C (carbon) [Fd-3m], Sn_C center, charge state 0, 1×10²⁰ defects per cm³; r²SCAN + T-matrix and Boltzmann transport (remark: this method missed its lab check); mean phonon-defect scattering rate from the force-constant change alone (4 THz) 0.20 ns⁻¹; mean phonon-defect scattering rate from the force-constant change alone (6 THz) 1.1 ns⁻¹; mean phonon-defect scattering rate from the force-constant change alone (8 THz) 4.1 ns⁻¹; mean phonon-defect scattering rate from the force-constant change alone (12 THz) 36 ns⁻¹; mean phonon-defect scattering rate from the force-constant change alone (16 THz) 180 ns⁻¹; mean phonon-defect scattering rate from the force-constant change alone (24 THz) 100 ns⁻¹
monoclinic zirconia [P21/c], F_O center, O_3c site, defect charge +1, N_def = 1×10²⁰ cm⁻³, scattering by carriers omitted; r²SCAN + T-matrix and Boltzmann transport (remark: this method missed its lab check on dopants that give free carriers; the defect's scattering is probably a little low; the host's anharmonic force constants fit less well than usual); mean phonon-defect scattering rate from the force-constant change alone (1.5 THz) 0.20 ns⁻¹; mean phonon-defect scattering rate from the force-constant change alone (2 THz) 0.61 ns⁻¹; mean phonon-defect scattering rate from the force-constant change alone (3 THz) 4.6 ns⁻¹; mean phonon-defect scattering rate from the force-constant change alone (4 THz) 18 ns⁻¹; mean phonon-defect scattering rate from the force-constant change alone (6 THz) 41 ns⁻¹; mean phonon-defect scattering rate from the force-constant change alone (8 THz) 43 ns⁻¹
zinc blende aluminum arsenide [F-43m], Si_i center, [defect] = 1×10²⁰ cm⁻³, q = +2, ignoring scattering from mobile carriers; PBEsol (partly with r²SCAN force constants) + T-matrix and Boltzmann transport (remark: the same calculation in r2SCAN missed its lab check on dopants that give free carriers; the defect's scattering is probably a little low); mean phonon-defect scattering rate from the force-constant change alone (0.5 THz) 0.035 ns⁻¹; mean phonon-defect scattering rate from the force-constant change alone (1 THz) 0.80 ns⁻¹; mean phonon-defect scattering rate from the force-constant change alone (1.5 THz) 12 ns⁻¹; mean phonon-defect scattering rate from the force-constant change alone (2 THz) 130 ns⁻¹; mean phonon-defect scattering rate from the force-constant change alone (3 THz) 78 ns⁻¹; mean phonon-defect scattering rate from the force-constant change alone (4 THz) 75 ns⁻¹
BN (boron nitride) [F-43m], Ga_B center, charge state 0, 1×10²⁰ defects per cm³; PBEsol (partly with r²SCAN force constants) + T-matrix and Boltzmann transport (remark: the same calculation in r2SCAN missed its lab check); mean phonon-defect scattering rate from the force-constant change alone (3 THz) 0.041 ns⁻¹; mean phonon-defect scattering rate from the force-constant change alone (4 THz) 0.14 ns⁻¹; mean phonon-defect scattering rate from the force-constant change alone (6 THz) 0.84 ns⁻¹; mean phonon-defect scattering rate from the force-constant change alone (8 THz) 3.7 ns⁻¹; mean phonon-defect scattering rate from the force-constant change alone (12 THz) 53 ns⁻¹; mean phonon-defect scattering rate from the force-constant change alone (16 THz) 92 ns⁻¹
beta-Ga2O3 [C2/m], Si on Ga's site, tetrahedral Ga site, charge +1, no free-carrier scattering, 1e20 defects/cm³; PBEsol (partly with r²SCAN force constants) + T-matrix and Boltzmann transport (remark: the same calculation in r2SCAN missed its lab check on dopants that give free carriers; the defect's scattering is probably a little low; the longest shear waves are probably too slow); mean phonon-defect scattering rate from the force-constant change alone (1 THz) 0.13 ns⁻¹
wurtzite GaN [P63mc], interstitial H, charge +1, no free-carrier scattering, 1e20 defects/cm³; PBEsol (partly with r²SCAN force constants) + T-matrix and Boltzmann transport (remark: the same calculation in r2SCAN missed its lab check on dopants that give free carriers; the defect's scattering is probably a little low; rough, as an atom is too loosely held to be harmonic); mean phonon-defect scattering rate from the force-constant change alone (1 THz) 1.2 ns⁻¹; mean phonon-defect scattering rate from the force-constant change alone (1.5 THz) 11 ns⁻¹; mean phonon-defect scattering rate from the force-constant change alone (2 THz) 93 ns⁻¹; mean phonon-defect scattering rate from the force-constant change alone (3 THz) 110 ns⁻¹; mean phonon-defect scattering rate from the force-constant change alone (4 THz) 61 ns⁻¹; mean phonon-defect scattering rate from the force-constant change alone (6 THz) 54 ns⁻¹
3C-silicon carbide [F-43m], Nb_Si center, [defect] = 1×10²⁰ cm⁻³, q = +1, ignoring scattering from mobile carriers; PBEsol (partly with r²SCAN force constants) + T-matrix and Boltzmann transport (remark: the same calculation in r2SCAN missed its lab check on dopants that give free carriers; the defect's scattering is probably a little low; from a small supercell, whose images affect the defect strongly); mean phonon-defect scattering rate from the force-constant change alone (2 THz) 0.24 ns⁻¹; mean phonon-defect scattering rate from the force-constant change alone (3 THz) 1.3 ns⁻¹; mean phonon-defect scattering rate from the force-constant change alone (4 THz) 4.4 ns⁻¹; mean phonon-defect scattering rate from the force-constant change alone (6 THz) 32 ns⁻¹; mean phonon-defect scattering rate from the force-constant change alone (8 THz) 90 ns⁻¹; mean phonon-defect scattering rate from the force-constant change alone (12 THz) 33 ns⁻¹
bixbyite indium oxide [Ia-3], Cl_O center, [defect] = 1×10²⁰ cm⁻³, q = +1, ignoring scattering from mobile carriers; HSE06 (partly with r²SCAN force constants) + T-matrix and Boltzmann transport (remark: the same calculation in r2SCAN missed its lab check on dopants that give free carriers; the defect's scattering is probably a little low); mean phonon-defect scattering rate from the force-constant change alone (0.5 THz) 0.018 ns⁻¹; mean phonon-defect scattering rate from the force-constant change alone (1 THz) 0.29 ns⁻¹; mean phonon-defect scattering rate from the force-constant change alone (1.5 THz) 1.7 ns⁻¹; mean phonon-defect scattering rate from the force-constant change alone (2 THz) 8.3 ns⁻¹; mean phonon-defect scattering rate from the force-constant change alone (3 THz) 48 ns⁻¹; mean phonon-defect scattering rate from the force-constant change alone (4 THz) 44 ns⁻¹
zinc-blende GeSi [F-43m], interstitial Fe, ordered model, neutral, 2 unpaired electrons, 1e20 defects/cm³; PBEsol (partly with r²SCAN force constants) + T-matrix and Boltzmann transport (remark: the same calculation in r2SCAN missed its lab check; leaves out scattering by the defect's spin or reorientation; from a small supercell, whose images affect the defect strongly; the real, disordered material conducts heat much less well); mean phonon-defect scattering rate from the force-constant change alone (0.5 THz) 0.0023 ns⁻¹; mean phonon-defect scattering rate from the force-constant change alone (1 THz) 0.041 ns⁻¹; mean phonon-defect scattering rate from the force-constant change alone (1.5 THz) 0.34 ns⁻¹; mean phonon-defect scattering rate from the force-constant change alone (2 THz) 5.3 ns⁻¹; mean phonon-defect scattering rate from the force-constant change alone (3 THz) 36 ns⁻¹; mean phonon-defect scattering rate from the force-constant change alone (4 THz) 32 ns⁻¹
c-boron phosphide, Cr_B center, 1×10^20 uncharged defects per cm³, each with 3 unpaired electrons; r²SCAN + T-matrix and Boltzmann transport (remark: this method missed its lab check; leaves out scattering by the defect's spin or reorientation; rough, as its electronic state depends on the k-points); mean phonon-defect scattering rate from the force-constant change alone (1.5 THz) 4.4 ns⁻¹; mean phonon-defect scattering rate from the force-constant change alone (2 THz) 27 ns⁻¹; mean phonon-defect scattering rate from the force-constant change alone (3 THz) 940 ns⁻¹; mean phonon-defect scattering rate from the force-constant change alone (4 THz) 110 ns⁻¹; mean phonon-defect scattering rate from the force-constant change alone (6 THz) 160 ns⁻¹; mean phonon-defect scattering rate from the force-constant change alone (8 THz) 170 ns⁻¹
wurtzite AlN [P63mc], interstitial O, neutral, 1e20 defects/cm³; r²SCAN + T-matrix and Boltzmann transport (remark: this method missed its lab check); mean phonon-defect scattering rate from the force-constant change alone (2 THz) 0.37 ns⁻¹; mean phonon-defect scattering rate from the force-constant change alone (3 THz) 2.0 ns⁻¹; mean phonon-defect scattering rate from the force-constant change alone (4 THz) 7.4 ns⁻¹; mean phonon-defect scattering rate from the force-constant change alone (6 THz) 73 ns⁻¹; mean phonon-defect scattering rate from the force-constant change alone (8 THz) 82 ns⁻¹; mean phonon-defect scattering rate from the force-constant change alone (12 THz) 49 ns⁻¹
ZnInGaO4 (indium gallium zinc oxide) [R3m], Nb_In center, ordered host, 1×10²⁰ defects per cm³ in charge state +2, excluding free-carrier scattering; PBEsol (partly with r²SCAN force constants) + T-matrix and Boltzmann transport (remark: the same calculation in r2SCAN missed its lab check on dopants that give free carriers; the defect's scattering is probably a little low; the change in the bonds probably reaches beyond the atoms calculated; the real, disordered material conducts heat much less well); mean phonon-defect scattering rate from the force-constant change alone (0.5 THz) 0.030 ns⁻¹; mean phonon-defect scattering rate from the force-constant change alone (1 THz) 0.43 ns⁻¹; mean phonon-defect scattering rate from the force-constant change alone (1.5 THz) 3.8 ns⁻¹; mean phonon-defect scattering rate from the force-constant change alone (2 THz) 39 ns⁻¹; mean phonon-defect scattering rate from the force-constant change alone (3 THz) 72 ns⁻¹; mean phonon-defect scattering rate from the force-constant change alone (4 THz) 80 ns⁻¹
zinc blende boron arsenide, Zr_B center, off-centre Zr configuration, q = +1, n_def = 1 × 10^20 cm^-3, phonon–electron scattering omitted; PBEsol (partly with r²SCAN force constants) + T-matrix and Boltzmann transport (remark: the same calculation in r2SCAN missed its lab check on dopants that give free carriers; from a small supercell, whose images affect the defect strongly); mean phonon-defect scattering rate from the force-constant change alone (1.5 THz) 0.88 ns⁻¹; mean phonon-defect scattering rate from the force-constant change alone (2 THz) 3.2 ns⁻¹; mean phonon-defect scattering rate from the force-constant change alone (3 THz) 33 ns⁻¹; mean phonon-defect scattering rate from the force-constant change alone (4 THz) 140 ns⁻¹; mean phonon-defect scattering rate from the force-constant change alone (6 THz) 84 ns⁻¹; mean phonon-defect scattering rate from the force-constant change alone (8 THz) 85 ns⁻¹
zincite (zinc oxide), Ge_Zn center, [defect] = 1×10²⁰ cm⁻³, q = +2, ignoring scattering from mobile carriers; PBEsol (partly with r²SCAN force constants) + T-matrix and Boltzmann transport (remark: the same calculation in r2SCAN missed its lab check on dopants that give free carriers; the defect's scattering is probably a little low; the longest shear waves are probably too slow); mean phonon-defect scattering rate from the force-constant change alone (0.5 THz) 0.015 ns⁻¹; mean phonon-defect scattering rate from the force-constant change alone (1 THz) 0.26 ns⁻¹
monoclinic HfO2 [P21/c], interstitial H, charge -1, no free-carrier scattering, 1e20 defects/cm³; r²SCAN + T-matrix and Boltzmann transport (remark: this method missed its lab check on dopants that give free carriers; the defect's scattering is probably a little low; the host's anharmonic force constants fit less well than usual); mean phonon-defect scattering rate from the force-constant change alone (1.5 THz) 2.4 ns⁻¹; mean phonon-defect scattering rate from the force-constant change alone (2 THz) 13 ns⁻¹; mean phonon-defect scattering rate from the force-constant change alone (3 THz) 37 ns⁻¹; mean phonon-defect scattering rate from the force-constant change alone (4 THz) 41 ns⁻¹; mean phonon-defect scattering rate from the force-constant change alone (6 THz) 59 ns⁻¹; mean phonon-defect scattering rate from the force-constant change alone (8 THz) 88 ns⁻¹
wurtzite InN [P63mc], P on In's site, charge +2, no free-carrier scattering, 1e20 defects/cm³; HSE06 (partly with r²SCAN force constants) + T-matrix and Boltzmann transport (remark: the same calculation in r2SCAN missed its lab check on dopants that give free carriers; the defect's scattering is probably a little low); mean phonon-defect scattering rate from the force-constant change alone (0.5 THz) 0.0042 ns⁻¹; mean phonon-defect scattering rate from the force-constant change alone (1 THz) 0.093 ns⁻¹; mean phonon-defect scattering rate from the force-constant change alone (1.5 THz) 0.80 ns⁻¹; mean phonon-defect scattering rate from the force-constant change alone (2 THz) 4.7 ns⁻¹; mean phonon-defect scattering rate from the force-constant change alone (3 THz) 61 ns⁻¹; mean phonon-defect scattering rate from the force-constant change alone (4 THz) 78 ns⁻¹
MgO (magnesium oxide) [Fm-3m], Mn_Mg center, defect density 1e20 cm-3, +2 charge state, 3 unpaired spins, electron-phonon scattering not included; r²SCAN + T-matrix and Boltzmann transport (remark: this method missed its lab check on dopants that give free carriers; the defect's scattering is probably a little low; leaves out scattering by the defect's spin or reorientation); mean phonon-defect scattering rate from the force-constant change alone (2 THz) 0.092 ns⁻¹; mean phonon-defect scattering rate from the force-constant change alone (3 THz) 0.45 ns⁻¹; mean phonon-defect scattering rate from the force-constant change alone (4 THz) 1.4 ns⁻¹; mean phonon-defect scattering rate from the force-constant change alone (6 THz) 23 ns⁻¹; mean phonon-defect scattering rate from the force-constant change alone (8 THz) 83 ns⁻¹; mean phonon-defect scattering rate from the force-constant change alone (12 THz) 140 ns⁻¹
β-silicon nitride, Hf_Si center, charge state 0, 1×10²⁰ defects per cm³; PBEsol (partly with r²SCAN force constants) + T-matrix and Boltzmann transport (remark: the same calculation in r2SCAN missed its lab check; this method makes the pure crystal's conductivity far too high); mean phonon-defect scattering rate from the force-constant change alone (2 THz) 1.7 ns⁻¹; mean phonon-defect scattering rate from the force-constant change alone (3 THz) 16 ns⁻¹; mean phonon-defect scattering rate from the force-constant change alone (4 THz) 34 ns⁻¹; mean phonon-defect scattering rate from the force-constant change alone (6 THz) 160 ns⁻¹; mean phonon-defect scattering rate from the force-constant change alone (8 THz) 130 ns⁻¹; mean phonon-defect scattering rate from the force-constant change alone (12 THz) 77 ns⁻¹
AlSb [F-43m], N on Sb's site, neutral, 1e20 defects/cm³; r²SCAN + T-matrix and Boltzmann transport (remark: this method missed its lab check); mean phonon-defect scattering rate from the force-constant change alone (0.5 THz) 0.014 ns⁻¹; mean phonon-defect scattering rate from the force-constant change alone (1 THz) 0.57 ns⁻¹; mean phonon-defect scattering rate from the force-constant change alone (1.5 THz) 8.0 ns⁻¹; mean phonon-defect scattering rate from the force-constant change alone (2 THz) 41 ns⁻¹; mean phonon-defect scattering rate from the force-constant change alone (3 THz) 130 ns⁻¹
zinc blende gallium arsenide [F-43m], C_Ga center, charge-neutral paramagnetic centers with 1 unpaired electron, N_def = 1×10^20 cm^-3; r²SCAN + T-matrix and Boltzmann transport (remark: this method missed its lab check; leaves out scattering by the defect's spin or reorientation; the change in the bonds probably reaches beyond the atoms calculated); mean phonon-defect scattering rate from the force-constant change alone (0.5 THz) 0.055 ns⁻¹; mean phonon-defect scattering rate from the force-constant change alone (1 THz) 1.1 ns⁻¹; mean phonon-defect scattering rate from the force-constant change alone (1.5 THz) 9.4 ns⁻¹; mean phonon-defect scattering rate from the force-constant change alone (2 THz) 34 ns⁻¹; mean phonon-defect scattering rate from the force-constant change alone (3 THz) 38 ns⁻¹; mean phonon-defect scattering rate from the force-constant change alone (4 THz) 26 ns⁻¹
diamond-cubic germanium, Ru_Ge center, charge state 0, 1×10²⁰ defects per cm³; PBEsol (partly with r²SCAN force constants) + T-matrix and Boltzmann transport (remark: the same calculation in r2SCAN missed its lab check; from a small supercell, whose images affect the defect strongly; the host's gap nearly or wholly closes in this functional; sensitive to a small gap between the defect's levels); mean phonon-defect scattering rate from the force-constant change alone (0.5 THz) 0.020 ns⁻¹; mean phonon-defect scattering rate from the force-constant change alone (1 THz) 0.41 ns⁻¹; mean phonon-defect scattering rate from the force-constant change alone (1.5 THz) 4.8 ns⁻¹; mean phonon-defect scattering rate from the force-constant change alone (2 THz) 46 ns⁻¹; mean phonon-defect scattering rate from the force-constant change alone (3 THz) 55 ns⁻¹; mean phonon-defect scattering rate from the force-constant change alone (4 THz) 3.8 ns⁻¹
corundum (alumina), Ni_Al center, [defect] = 1×10²⁰ cm⁻³, q = +1, ignoring scattering from mobile carriers; r²SCAN + T-matrix and Boltzmann transport (remark: this method missed its lab check on dopants that give free carriers; the defect's scattering is probably a little low); mean phonon-defect scattering rate from the force-constant change alone (2 THz) 0.095 ns⁻¹; mean phonon-defect scattering rate from the force-constant change alone (3 THz) 0.52 ns⁻¹; mean phonon-defect scattering rate from the force-constant change alone (4 THz) 1.7 ns⁻¹; mean phonon-defect scattering rate from the force-constant change alone (6 THz) 9.8 ns⁻¹; mean phonon-defect scattering rate from the force-constant change alone (8 THz) 29 ns⁻¹; mean phonon-defect scattering rate from the force-constant change alone (12 THz) 56 ns⁻¹
tetragonal rutile tin dioxide, Fe_Sn center, defect density 1e20 cm-3, +1 charge state, 3 unpaired spins, electron-phonon scattering not included; HSE06 (partly with r²SCAN force constants) + T-matrix and Boltzmann transport (remark: the same calculation in r2SCAN missed its lab check on dopants that give free carriers; the defect's scattering is probably a little low; leaves out scattering by the defect's spin or reorientation; the change in the bonds probably reaches beyond the atoms calculated); mean phonon-defect scattering rate from the force-constant change alone (1.5 THz) 0.36 ns⁻¹; mean phonon-defect scattering rate from the force-constant change alone (2 THz) 1.3 ns⁻¹; mean phonon-defect scattering rate from the force-constant change alone (3 THz) 25 ns⁻¹; mean phonon-defect scattering rate from the force-constant change alone (4 THz) 52 ns⁻¹; mean phonon-defect scattering rate from the force-constant change alone (6 THz) 61 ns⁻¹; mean phonon-defect scattering rate from the force-constant change alone (8 THz) 91 ns⁻¹
ZB indium phosphide, Mo_In center, defect density 1e20 cm-3, +1 charge state, 2 unpaired spins, electron-phonon scattering not included; PBEsol (partly with r²SCAN force constants) + T-matrix and Boltzmann transport (remark: the same calculation in r2SCAN missed its lab check on dopants that give free carriers; the defect's scattering is probably a little low; leaves out scattering by the defect's spin or reorientation); mean phonon-defect scattering rate from the force-constant change alone (0.5 THz) 0.018 ns⁻¹; mean phonon-defect scattering rate from the force-constant change alone (1 THz) 0.85 ns⁻¹; mean phonon-defect scattering rate from the force-constant change alone (1.5 THz) 15 ns⁻¹; mean phonon-defect scattering rate from the force-constant change alone (2 THz) 47 ns⁻¹; mean phonon-defect scattering rate from the force-constant change alone (3 THz) 4.2 ns⁻¹